Simulation summary

Compound & Space group & Functional & Mean distance from the Bi site to its 6 nearest neighbours [Å] \\
\hline
monoclinic Ag$_{5}$BiF$_{8}$ & C2/m & DFT-PBEsol & 2.259 \\